Calculated properties

Calculations on Co2Ni3Sb (P63/m) with r2SCAN yield a modulus of rigidity (G) of 53 GPa and a tensile modulus of 138 GPa.
Calculations on La6Pd16In7 (Fm-3m) with r2SCAN yield a K$_0$ of 97 GPa.
Calculations on a (118) slab of Al$_4$Ge$_2$NiSc$_2$ (I4/mmm, No. 139) (non-spin-polarized) with r2SCAN yield a WF of 3.9 eV.
With G0W0 with spin-orbit coupling, we obtain for MgZn2In4Al3SnSbN12 (P1) a calculated band gap of 2.2 eV.
Calculations on a (103) slab of CsHg$_4$ (I4/mmm, No. 139) with r2SCAN yield an adsorption energy of OH calculated with the r²SCAN functional of -0.07 eV.
Calculations on Al$_2$CaGd$_2$Li$_4$N$_6$ (C2/m, No. 12) with r2SCAN yield a calculated E$_g$^dir of 2.52 eV.
Calculations on BaRh$_2$Sb$_2$ (P4/nmm, No. 129) with r2SCAN+rVV10 (remark: the magnetic order is undecided) yield a magnetic moment of 0.1 μB per atom.
Calculations on N$_5$ScTi$_4$ (Immm, No. 71) with r2SCAN yield a calculated density of 5.19 g/cc, a decomposition energy (negative if stable) of 13 meV atom⁻¹, a cohesive energy of the solid of 6.64 eV per atom and a N(E$_F$) of 0.37 per eV per atom.
Calculations on Cl$_2$GeSe (Pna2$_1$, No. 33) with HSE06 yield an average volume per atom of 37 Å³/atom.
Calculations on the (0001) surface of Hf2Zn2N (P-3m1) with r2SCAN yield a surface formation energy of 1.4 J/m^2.
Calculations on AsKReTe$_7$W$_5$ (P1, No. 1) with r2SCAN yield an average volume per atom of 26 Å³/atom.
Calculations on LiMnO2 (P21/c) with r2SCAN+U yield a modulus of rigidity (G) of 89 GPa and a tensile modulus of 214 GPa.
With PBEsol, we obtain for V3B8 (P6/mmm) an average volume per atom of 8 Å³/atom.
Calculations on ordered Hf$_{0.5}$Ti$_{0.5}$Ir$_3$ (Fm$\bar{3}$m, No. 225) with r2SCAN yield a K$_0$ of 309 GPa.
Calculations on CN$_3$SrTh$_3$ (R3m, No. 160) with HSE06 yield an average volume per atom of 18 Å³/atom.
Calculations on Al$_2$LuO$_6$Sc (P2$_1$/m, No. 11) with HSE06 yield a calculated E$_g$^dir of 6.93 eV, a calculated density of 6.39 g/cc and a decomposition energy (negative if stable) of 40 meV atom⁻¹.